First-principles data

PBEsol gives a (11-20)-oriented WC-type MoP surface (8.0 Å slab) a surface energy of 2.76 J/m².

PBE+D3(BJ) predicts that a (010)-oriented CdSb surface (Pbca, orthorhombic) (4.1 Å slab) (remark: doubtful: it includes the strain energy of another functional's geometry) has a surface energy of 0.53 J/m².

optB88-vdW predicts that a (100)-oriented Ni2InBi surface (Pmn21, orthorhombic) (8.0 Å slab) has a surface energy of 1.09 J/m².

r2SCAN predicts that the (110) surface of β-Mn2V2O7 (C2/m) (10.2 Å film) (remark: doubtful: it includes the strain energy of another functional's geometry) has a surface energy of 0.64 J/m².

PBE gives a (100)-oriented matlockite-type BaHCl surface (6.6 Å slab) a surface energy of 0.44 J/m².

PBE gives the (001) surface of pyrite-type PtSb2 (Pa-3) (9.8 Å film) a surface energy of 0.70 J/m².

MACE-MPA-0 (machine-learned potential) predicts that a (100)-oriented PtNi3Al4 surface (Cmmm, orthorhombic) (5.8 Å slab) has a surface energy of 1.90 J/m².

PET-MAD-S 1.6 (machine-learned potential) gives the (11-20) surface of ScInAl2N4 (P3m1) (5.0 Å film) a surface energy of 1.73 J/m².

PET-OMAD-S (machine-learned potential) gives a (001)-oriented Au4Cu surface (C2/m, monoclinic) (11.7 Å slab) a surface energy of 1.00 J/m². Experimentally, Cu0.2Au0.8 (alloy) has a mean surface energy of 1.14 J/m² (1123 K).

PBE predicts that the (110) surface of B2 MgAu (Pm-3m) (11.5 Å film) (remark: doubtful: it includes the strain energy of another functional's geometry) has a surface energy of 0.76 J/m².

LDA gives a (10-10)-oriented KSnAs surface (P63mc, hexagonal) (7.1 Å slab) (remark: doubtful: it includes the strain energy of another functional's geometry) a surface energy of 0.65 J/m².

SevenNet-0 (machine-learned potential) gives a (001)-oriented FeSi-type RuGe surface (9.8 Å slab) a surface energy of 1.18 J/m².

PBE gives the (100) surface of TiW (Cmmm) (7.8 Å film) (remark: doubtful: it includes the strain energy of another functional's geometry) a surface energy of 2.62 J/m².

PET-OMAD-S (machine-learned potential) predicts that a (11-20)-oriented MoSiC2 surface (R3m, rhombohedral) (9.3 Å slab) has a surface energy of 2.11 J/m².

PBE+U predicts that a (100)-oriented surface of TiO2(B) (17.3 Å slab) has a surface energy of 0.83 J/m². In experiments on TiO2 (rutile, P42/mnm), the mean surface energy is 2.2 J/m² (anhydrous surface).

PET-OMat-S (machine-learned potential) gives a (001)-oriented monoclinic CoSb2 surface (P21/c, monoclinic) (11.7 Å slab) a surface energy of 0.73 J/m².

MACE-MPA-0 (machine-learned potential) predicts that a (010)-oriented MgZn3O4 surface (Amm2, orthorhombic) (3.9 Å slab) has a surface energy of 2.34 J/m².

CHGNet 0.3.0 (machine-learned potential) gives a (001)-oriented B20 CoSi surface (P213, cubic) (4.4 Å slab) a surface energy of 1.06 J/m².

BLYP gives the (001) surface of rock-salt YN (Fm-3m) (9.7 Å film) (remark: doubtful: it includes the strain energy of another functional's geometry) a surface energy of 0.85 J/m².

PET-OMAD-S (machine-learned potential) gives a (100)-oriented Ti2Ni2In surface (P42/mnm, tetragonal) (10.3 Å slab) a surface energy of 1.94 J/m².

revPBE predicts that a (001)-oriented FeSi-type OsSi surface (4.7 Å slab) (remark: doubtful: it includes the strain energy of another functional's geometry) has a surface energy of 2.44 J/m².

CHGNet 0.3.0+D3(BJ) (machine-learned potential) gives a (10-10)-oriented Rb2SnF6 surface (P-3m1, trigonal) (16.1 Å slab) a surface energy of 0.27 J/m².

PET-OMat-S (machine-learned potential) gives a (11-20)-oriented hexagonal WO3 surface (P6/mmm, hexagonal) (8.6 Å slab) a surface energy of 1.32 J/m².

PBE gives a (11-20)-oriented La2ScAlO6 surface (R-3, rhombohedral) (5.6 Å slab) (remark: doubtful: it includes the strain energy of another functional's geometry) a surface energy of 1.11 J/m².